Computed values

At the ωB97M-V/SMD//B3LYP-D4 level, the fourth intermediate in the aqueous cleavage of the Si-N bond of SiF3-N(SiH3)2 (a cluster model of silicon nitride) by F⁻ with NH4⁺ (3 further explicit waters, etchant at 1 mol/L, its parts already together, associative path; at this point: adduct) shows a Wiberg bond order (WBO) of the silicon–nitrogen bond to the leaving group of 0.37, a net atomic charge of the silicon centre from intrinsic atomic orbitals of 1.95 e, a leaving N atom charge (IAO) of -1.10 e and a new-bond Si–O Wiberg index of 0.58.
According to ωB97M-V/SMD//B3LYP-D4, the third transition state in the aqueous cleavage of the Si-N bond of Si(NH2)F2-NH2 (a cluster model of silicon nitride) by HF with H3O⁺ (3 further explicit waters, etchant at 1 mol/L, its parts already together, associative path; at this point: Si-O forms) has a Wiberg bond order (WBO) of the silicon–nitrogen bond to the leaving group of 0.54, a net atomic charge of the silicon centre from intrinsic atomic orbitals of 2.02 e, a leaving N atom charge (IAO) of -0.78 e and a WBI(Si–O, forming) of 0.03.
At the ωB97M-V/SMD//B3LYP-D4 level, the first intermediate in the aqueous cleavage of the Si-N bond of Si(OH)2-NH in the ring Si(OH)2NH(SiH2NH)2 (a cluster model of silicon nitride) by F⁻ (3 further explicit waters, etchant at 1 mol/L, associative path; at this point: adduct) shows a Wiberg bond order (WBO) of the silicon–nitrogen bond to the leaving group of 0.68, a net atomic charge of the silicon centre from intrinsic atomic orbitals of 1.80 e, a leaving N atom charge (IAO) of -1.17 e and a new-bond Si–F Wiberg index of 0.36.
At the ωB97M-V/SMD//B3LYP-D4 level, the fourth transition state in the aqueous cleavage of the Si-N bond of SiF3-NHSiH3 (a cluster model of silicon nitride) by F⁻ with NH4⁺ (3 further explicit waters, etchant at 1 mol/L, its parts already together, associative path; at this point: 2 H transfers) shows a Wiberg bond order (WBO) of the silicon–nitrogen bond to the leaving group of 0.41, a net atomic charge of the silicon centre from intrinsic atomic orbitals of 1.97 e and a leaving N atom charge (IAO) of -0.94 e.
At the ωB97M-V/SMD//B3LYP-D4 level, intermediate 1 for Si-N cleavage of Si(NH₂)₂(OH)-NH₂ (Si3N4 cluster model) by HF in aqueous solution (3 further explicit waters, etchant at 1 mol/L, associative path; at this point: adduct) shows a Wiberg bond order (WBO) of the silicon–nitrogen bond to the leaving group of 0.74, a net atomic charge of the silicon centre from intrinsic atomic orbitals of 1.82 e, a leaving N atom charge (IAO) of -1.01 e and a new-bond Si–F Wiberg index of 0.49.
At the ωB97M-V/SMD//B3LYP-D4 level, the third transition state in the aqueous cleavage of the Si-N bond of Si(NH2)2(OH)-NHSiH3 (a cluster model of silicon nitride) by water (helped by NH3) (3 further explicit waters, etchant at 1 mol/L, associative path; at this point: H transfer) shows a Wiberg bond order (WBO) of the silicon–nitrogen bond to the leaving group of 0.50, a net atomic charge of the silicon centre from intrinsic atomic orbitals of 1.77 e and a leaving N atom charge (IAO) of -1.04 e.
At the ωB97M-V/SMD//B3LYP-D4 level, the second transition state in the aqueous cleavage of the Si-N bond of Si(NH2)3-NH2 (a cluster model of silicon nitride) by H3PO4 with H3O⁺ (3 further explicit waters, etchant at 1 mol/L, its parts already together, associative path; at this point: 4 H transfers) shows a Wiberg bond order (WBO) of the silicon–nitrogen bond to the leaving group of 0.66, a net atomic charge of the silicon centre from intrinsic atomic orbitals of 1.76 e and a leaving N atom charge (IAO) of -0.90 e.
At the ωB97M-V/SMD//B3LYP-D4 level, the second intermediate in the aqueous cleavage of the Si-N bond of SiH2(NH2)-NHSiH3 (a cluster model of hydrogen-rich nitride or polysilazane) by F⁻ (3 further explicit waters, etchant at 1 mol/L, associative path; at this point: adduct) shows a Wiberg bond order (WBO) of the silicon–nitrogen bond to the leaving group of 0.78, a net atomic charge of the silicon centre from intrinsic atomic orbitals of 1.31 e, a leaving N atom charge (IAO) of -1.19 e and a new-bond Si–F Wiberg index of 0.44.
According to ωB97M-V/SMD//B3LYP-D4, the fifth transition state in the aqueous cleavage of the Si-N bond of Si(NH2)(OH)2-NHSiH3 (a cluster model of silicon nitride) by OH⁻ (3 further explicit waters, etchant at 1 mol/L, associative path; at this point: Si-N breaks and H transfer) has a Wiberg bond order (WBO) of the silicon–nitrogen bond to the leaving group of 0.24, a net atomic charge of the silicon centre from intrinsic atomic orbitals of 1.81 e and a leaving N atom charge (IAO) of -0.98 e.
According to ωB97M-V/SMD//B3LYP-D4, intermediate 2 of the Si(NHSiH₃)(OH)₂-NHSiH₃ + HF reaction (Si–N cleavage, aqueous, silicon nitride cluster model) (3 further explicit waters, etchant at 1 mol/L, associative path; at this point: adduct) has a Wiberg bond order (WBO) of the silicon–nitrogen bond to the leaving group of 0.39, a net atomic charge of the silicon centre from intrinsic atomic orbitals of 1.84 e, a leaving N atom charge (IAO) of -0.94 e and a new-bond Si–F Wiberg index of 0.49.
According to ωB97M-V/SMD//B3LYP-D4, the intermediate in the aqueous cleavage of the Si-N bond of Si(OH)3-NH2 (a cluster model of silicon nitride) by H3PO4 (1 further explicit water, etchant at 1 mol/L, associative path; at this point: adduct) has a Wiberg bond order (WBO) of the silicon–nitrogen bond to the leaving group of 0.43, a net atomic charge of the silicon centre from intrinsic atomic orbitals of 1.86 e and a leaving N atom charge (IAO) of -0.77 e.
According to ωB97M-V/SMD//B3LYP-D4, transition state 3 for aqueous-phase rupture of the Si–N bond by HF in a Si(NH₂)F₂-NH₂ cluster representing silicon nitride (3 further explicit waters, etchant at 1 mol/L, associative path; at this point: 2 H transfers) has a Wiberg bond order (WBO) of the silicon–nitrogen bond to the leaving group of 0.66, a net atomic charge of the silicon centre from intrinsic atomic orbitals of 1.94 e and a leaving N atom charge (IAO) of -0.94 e.
According to ωB97M-V/SMD//B3LYP-D4, the third transition state in the aqueous cleavage of the Si-N bond of Si(NH2)3-NHSiH3 (a cluster model of silicon nitride) by acetic acid (3 further explicit waters, etchant at 1 mol/L, associative path; at this point: Si-O forms) has a Wiberg bond order (WBO) of the silicon–nitrogen bond to the leaving group of 0.71, a net atomic charge of the silicon centre from intrinsic atomic orbitals of 1.73 e, a leaving N atom charge (IAO) of -1.18 e and a WBI(Si–O, forming) of 0.13.
According to ωB97M-V/SMD//B3LYP-D4, the second transition state in the aqueous cleavage of the Si-N bond of Si(NH2)F2-N(SiH3)2 (a cluster model of silicon nitride) by acid hydrolysis with H3O⁺ (3 further explicit waters, etchant at 1 mol/L, associative path; at this point: H transfer) has a Wiberg bond order (WBO) of the silicon–nitrogen bond to the leaving group of 0.78, a net atomic charge of the silicon centre from intrinsic atomic orbitals of 1.93 e and a leaving N atom charge (IAO) of -1.32 e.
At the ωB97M-V/SMD//B3LYP-D4 level, TS2 of Si-N scission by HF(aq) (silicon nitride modeled as the cluster Si(OH)₃-NHSi(OH)₃) (3 further explicit waters, etchant at 1 mol/L, associative path; at this point: Si-N breaks) shows a Wiberg bond order (WBO) of the silicon–nitrogen bond to the leaving group of 0.20, a net atomic charge of the silicon centre from intrinsic atomic orbitals of 1.94 e and a leaving N atom charge (IAO) of -1.01 e.
At the ωB97M-V/SMD//B3LYP-D4 level, the seventh intermediate in the aqueous cleavage of the Si-N bond of SiF3-NHSiH3 (a cluster model of silicon nitride) by water (helped by H2PO4⁻) (3 further explicit waters, etchant at 1 mol/L, associative path; at this point: adduct) shows a Wiberg bond order (WBO) of the silicon–nitrogen bond to the leaving group of 0.40, a net atomic charge of the silicon centre from intrinsic atomic orbitals of 1.93 e and a leaving N atom charge (IAO) of -0.94 e.
At the ωB97M-V/SMD//B3LYP-D4 level, the fourth transition state in the aqueous cleavage of the Si-N bond of Si(NH2)3-NHSiF3 (a cluster model of silicon nitride) by H3PO4 (3 further explicit waters, etchant at 1 mol/L, associative path; at this point: Si-N breaks) shows a Wiberg bond order (WBO) of the silicon–nitrogen bond to the leaving group of 0.17, a net atomic charge of the silicon centre from intrinsic atomic orbitals of 1.78 e and a leaving N atom charge (IAO) of -1.03 e.
At the ωB97M-V/SMD//B3LYP-D4 level, the 1st intermediate of aq. Si-N cleavage by H₃PO₄ (Si(CH₃)(NH₂)₂-NHSiH₃, cluster model for SiCN) (3 further explicit waters, etchant at 1 mol/L, associative path; at this point: adduct) shows a Wiberg bond order (WBO) of the silicon–nitrogen bond to the leaving group of 0.78, a net atomic charge of the silicon centre from intrinsic atomic orbitals of 1.65 e, a leaving N atom charge (IAO) of -1.17 e and a new-bond Si–O Wiberg index of 0.46.
At the ωB97M-V/SMD//B3LYP-D4 level, the second transition state in the aqueous cleavage of the Si-N bond of Si(NH2)2F-NHSiH3 (a cluster model of silicon nitride) by HF with acetic acid (3 further explicit waters, etchant at 1 mol/L, its parts already together, associative path; at this point: H transfer) shows a Wiberg bond order (WBO) of the silicon–nitrogen bond to the leaving group of 0.79, a net atomic charge of the silicon centre from intrinsic atomic orbitals of 1.88 e and a leaving N atom charge (IAO) of -1.19 e.
According to ωB97M-V/SMD//B3LYP-D4, the intermediate in the aqueous cleavage of the Si-N bond of Si(OH)3-NHCH3 (a cluster model of SiCN) by acid hydrolysis with H3O⁺ (3 further explicit waters, etchant at 1 mol/L, associative path; at this point: adduct) has a Wiberg bond order (WBO) of the silicon–nitrogen bond to the leaving group of 0.45, a net atomic charge of the silicon centre from intrinsic atomic orbitals of 1.86 e and a leaving N atom charge (IAO) of -0.62 e.
According to ωB97M-V/SMD//B3LYP-D4, the fifth intermediate in the aqueous cleavage of the Si-N bond of Si(NHSiH3)2F-NHSiH3 (a cluster model of silicon nitride) by water (helped by H2SO4) (3 further explicit waters, etchant at 1 mol/L, its parts already together, associative path; at this point: adduct) has a Wiberg bond order (WBO) of the silicon–nitrogen bond to the leaving group of 0.67, a net atomic charge of the silicon centre from intrinsic atomic orbitals of 1.77 e and a leaving N atom charge (IAO) of -1.19 e.
At the ωB97M-V/SMD//B3LYP-D4 level, the sixth transition state in the aqueous cleavage of the Si-N bond of Si(NH2)F2-N(SiH3)2 (a cluster model of silicon nitride) by water (helped by H3PO4) (3 further explicit waters, etchant at 1 mol/L, associative path; at this point: Si-N breaks) shows a Wiberg bond order (WBO) of the silicon–nitrogen bond to the leaving group of 0.12, a net atomic charge of the silicon centre from intrinsic atomic orbitals of 2.01 e and a leaving N atom charge (IAO) of -1.17 e.
At the ωB97M-V/SMD//B3LYP-D4 level, the second transition state in the aqueous cleavage of the Si-N bond of Si(OH)3-NH2 (a cluster model of silicon nitride) by F⁻ (3 further explicit waters, etchant at 1 mol/L, associative path; at this point: H transfer) shows a Wiberg bond order (WBO) of the silicon–nitrogen bond to the leaving group of 0.55, a net atomic charge of the silicon centre from intrinsic atomic orbitals of 1.88 e and a leaving N atom charge (IAO) of -0.90 e.
At the ωB97M-V/SMD//B3LYP-D4 level, the second transition state in the aqueous cleavage of the Si-N bond of Si(NH2)3-NH2 (a cluster model of silicon nitride) by water (helped by NH4⁺) (3 further explicit waters, etchant at 1 mol/L, associative path; at this point: Si-N breaks) shows a Wiberg bond order (WBO) of the silicon–nitrogen bond to the leaving group of 0.10, a net atomic charge of the silicon centre from intrinsic atomic orbitals of 1.79 e and a leaving N atom charge (IAO) of -0.85 e.
According to ωB97M-V/SMD//B3LYP-D4, the second transition state in the aqueous cleavage of the Si-N bond of Si(NH2)2F-NHSiH3 (a cluster model of silicon nitride) by F⁻ (1 further explicit water, etchant at 1 mol/L, associative path; at this point: Si-N breaks and H transfer) has a Wiberg bond order (WBO) of the silicon–nitrogen bond to the leaving group of 0.07, a net atomic charge of the silicon centre from intrinsic atomic orbitals of 1.92 e and a leaving N atom charge (IAO) of -1.04 e.
At the ωB97M-V/SMD//B3LYP-D4 level, the fifth transition state in the aqueous cleavage of the Si-N bond of SiF3-N(SiH3)2 (a cluster model of silicon nitride) by water (helped by HF) (3 further explicit waters, etchant at 1 mol/L, associative path; at this point: Si-F breaks and 2 H transfers) shows a Wiberg bond order (WBO) of the silicon–nitrogen bond to the leaving group of 0.46, a net atomic charge of the silicon centre from intrinsic atomic orbitals of 1.97 e and a leaving N atom charge (IAO) of -1.10 e.
At the ωB97M-V/SMD//B3LYP-D4 level, IM2 along the aqueous-phase pathway for Si–N bond breaking by the OH⁻ anion in the Si(NHSiH₃)(OH)₂-NHSiH₃ cluster model of silicon nitride (3 further explicit waters, etchant at 1 mol/L, associative path; at this point: adduct) shows a Wiberg bond order (WBO) of the silicon–nitrogen bond to the leaving group of 0.31, a net atomic charge of the silicon centre from intrinsic atomic orbitals of 1.80 e and a leaving N atom charge (IAO) of -0.95 e.
According to ωB97M-V/SMD//B3LYP-D4, the third transition state in the aqueous cleavage of the Si-N bond of SiCl(OH)2-NHSiH3 (a cluster model of nitride with leftover Cl) by water (3 further explicit waters, in pure water, associative path; at this point: H transfer) has a Wiberg bond order (WBO) of the silicon–nitrogen bond to the leaving group of 0.63, a net atomic charge of the silicon centre from intrinsic atomic orbitals of 1.75 e and a leaving N atom charge (IAO) of -1.08 e.
According to ωB97M-V/SMD//B3LYP-D4, the second intermediate in the aqueous cleavage of the Si-N bond of Si(OH)3-NHSi(CH3)3 (a cluster model of SiCN) by F⁻ (3 further explicit waters, etchant at 1 mol/L, associative path; at this point: adduct) has a Wiberg bond order (WBO) of the silicon–nitrogen bond to the leaving group of 0.41, a net atomic charge of the silicon centre from intrinsic atomic orbitals of 1.89 e, a leaving N atom charge (IAO) of -0.92 e and a new-bond Si–F Wiberg index of 0.50.
According to ωB97M-V/SMD//B3LYP-D4, aqueous Si(OH)3-NH2 (before any attack on the bond shown by the dash) has a Wiberg bond order (WBO) of the silicon–nitrogen bond to the leaving group of 0.83, a net atomic charge of the silicon centre from intrinsic atomic orbitals of 1.91 e, a leaving N atom charge (IAO) of -1.07 e, an E(HOMO) of -10.012 eV and a LUMO level (possibly a diffuse orbital) of 0.642 eV.
According to ωB97M-V/SMD//B3LYP-D4, the second transition state in the aqueous cleavage of the Si-N bond of Si(NHSiH3)3-NH2 (a cluster model of silicon nitride) by water (helped by NH4⁺) (3 further explicit waters, etchant at 1 mol/L, associative path; at this point: Si-N breaks) has a Wiberg bond order (WBO) of the silicon–nitrogen bond to the leaving group of 0.20, a net atomic charge of the silicon centre from intrinsic atomic orbitals of 1.74 e and a leaving N atom charge (IAO) of -0.81 e.
According to ωB97M-V/SMD//B3LYP-D4, the intermediate in the aqueous cleavage of the Si-N bond of Si(OH)3-NH2 (a cluster model of silicon nitride) by HF with HCl (3 further explicit waters, etchant at 1 mol/L, its parts already together, associative path; at this point: adduct) has a Wiberg bond order (WBO) of the silicon–nitrogen bond to the leaving group of 0.44, a net atomic charge of the silicon centre from intrinsic atomic orbitals of 1.92 e, a leaving N atom charge (IAO) of -0.77 e and a new-bond Si–F Wiberg index of 0.52.